According to DFT-PBE, the (001) facet of Ru2BaP2 [I4/mmm] (same orientation, cut at a different position) has a surface energy σ of 0.90 J/m².
According to DFT-r2SCAN, Ag2Ba2O3 [C2/m] has a volume per atom of 22.7 A^3/atom.
At the DFT-r2SCAN level, Ti2Ge3Se [Cmcm] shows a heat of formation of -0.63 eV/atom.
At the r2SCAN level, GaSe, doped with 10^17.23 cm⁻³ Cd, grown at 900 °C with anion share 1 shows a log₁₀ of the valence-band hole concentration in cm⁻³ of 16.91, an EA − EV of 0.124 eV, a decimal logarithm of the compensation charge density in cm⁻³ of 14.05 and a solute supersaturation Δμ of -0.249 eV.
At the r2SCAN+rVV10 level, the (01-12) surface of BaInGeH [P-3m1] (remark: may be polar) shows a surface energy σ of 0.81 J/m².
At the DFT-r2SCAN level, Tb6Ni2Pb [Immm] (remark: 4f moments left out) shows a magnetization M of 0.00 Bohr magnetons per atom.
According to DFT-r2SCAN, HfO2: polar orthorhombic HfO2 with 1 C, 1 Ti and 1 H added, and 1 Hf removed, in charge state +1, structure 85abba has an energy referenced to the starting point of -0.08 eV.
At the DFT-PBE level, the (001) facet of Cu4Cs3Se4 [P2/m] shows a workfunction of 3.25 eV.
According to r2SCAN+rVV10, Ti4CH3 [R-3m] has a volume per atom of 9.5 A^3/atom.
According to DFT-r2SCAN, AlIr2Li [Fm-3m] has a volumetric mass density of 13.68 g cm⁻³, a cohesive energy Ec of 5.44 eV/atom and a density of states at the Fermi level of 0.675 per eV per atom.
At the DFT-PBE level, the (001) surface of BaCaMg2Si2 [P4/nmm] shows a surface energy σ of 0.22 J/m².
According to DFT-r2SCAN, ilmenite NaBiO3 [R-3] has a volumetric mass density of 6.49 g cm⁻³, a decomposition energy ΔEd (compound minus competing phases) of -20 meV atom⁻¹ and a cohesive energy Ec of 3.65 eV/atom. Measurements on it find a density of 6.5 g/cm³ (given as relative density).
According to the study of adsorption in HSE06+D4 (starting from r2SCAN+rVV10's structures), the (11-1) surface of NaHoCl4 [P-1] has an energy of adsorption of CO from the D4-corrected HSE06 hybrid functional of -0.45 eV.
According to r2SCAN+U, NbCoO4 [C2/m] has a heat of formation of -2.21 eV/atom.
According to DFT-r2SCAN, the (10-11) surface of TlMo6Se8 [R-3] has a surface energy σ of 0.30 J/m².
According to r2SCAN+rVV10, Gd2GeCl2 [P-3m1] has an E_exfol of 13.6 meV/Å².